Q: What does r²SCAN+rVV10 give for Im-3m Cr(100) on P42/mnm SnO2(110)?
A: The shortest nearest-neighbour distance across the interface is 1.84 Å and the interface dipole (ID) is -2.18 eV.